Computed values

Formula, Space group, Case, Functional, Remark, Result
Li2Pt5Zn5, Cmm2, -1% biaxial strain in the (001) plane, DFT (PBEsol), -, "density of states within about 0.4 eV of the Fermi level 0.345 states/eV per atom; energy relative to the unstrained cell 2.148 meV/atom; mean in-plane stress, positive in tension -2.137 GPa"
NbWMo2S8, Imm2, -1.5% biaxial strain in the (010) plane, DFT (r2SCAN), doubtful, density of states within about 0.4 eV of the Fermi level 0.225 states/eV per atom
cubic palladium diselenide, -, -, DFT (r2SCAN), -, density of states within about 0.4 eV of the Fermi level 0.540 states/eV per atom; shear modulus (Hill average) 15.34 GPa; Young's modulus (Hill average) 43.59 GPa; elastic constant C11 100.0 GPa; elastic constant C12 87.60 GPa; elastic constant C44 27.66 GPa
V2S3Se, P-6m2, -1.5% biaxial strain in the (0001) plane, r2SCAN+rVV10, -, density of states within about 0.4 eV of the Fermi level 0.306 states/eV per atom; spin polarisation near the Fermi level -24.42 %; largest spin moment on one atom 0.979 μB
spinel V3O4, -, -, DFT (LDA), not the ground state, density of states within about 0.4 eV of the Fermi level 0.908 states/eV per atom; spin polarisation near the Fermi level 10.91 %; largest spin moment on one atom 1.819 μB
TiReS3Se, P3m1, -1% biaxial strain in the (0001) plane, PBE+D3(BJ), doubtful, density of states within about 0.4 eV of the Fermi level 0.571 states/eV per atom; spin polarisation near the Fermi level 11.53 %
TaW3Se6Te2, Pm, -, DFT (PBE), doubtful, density of states within about 0.4 eV of the Fermi level 0.275 states/eV per atom
NbRe3S4Te4, R3m, -, r2SCAN+SOC, -, density of states within about 0.4 eV of the Fermi level 0.366 states/eV per atom
ZrTi3Mo4Si8, C2, -0.75% uniaxial strain along [100], DFT (r2SCAN), -, density of states within about 0.4 eV of the Fermi level 0.537 states/eV per atom
Sn3Si3C4Ge2, Cm, "+3% biaxial strain in the (001) plane, other dimensions held", DFT (PBE), -, density of states within about 0.4 eV of the Fermi level 0.121 states/eV per atom
Ba2Mn2Sb2O, P63/mmc, -, AM05, -, density of states within about 0.4 eV of the Fermi level 0.480 states/eV per atom; spin polarisation near the Fermi level -48.16 %; largest spin moment on one atom 4.180 μB
W2MoS9, Cmmm, -, DFT (LDA), -, density of states within about 0.4 eV of the Fermi level 0.627 states/eV per atom